Simulation summary

otherwise H-covered InN(0001)-2×2 with N adatoms, reaction C2H5* → C2H5(g) (desorption of a radical) at a surface N adatom, a neighbouring In bears H, 1.30 nm² cell; HSE06-D3(BJ)//r2SCAN+rVV10 (remark: not checked against measurements); desorption energy 4.01 eV
InAs (110) surface, otherwise clean, reaction In(CH3)2* → InCH3* + CH3(g) (desorption of a radical) at a surface As atom, 1.57 nm² simulation cell; r2SCAN+rVV10 (remark: not checked against measurements; includes a rearrangement of the surface); desorption energy 2.23 eV